First-principles data

[r2SCAN, against HSE06's band edges] anticotunnite Li2O, substitutional As impurity at the O site: defect emission peak energy = 3.43 eV, classical capture barrier height in the configuration coordinate diagram = 2.77 eV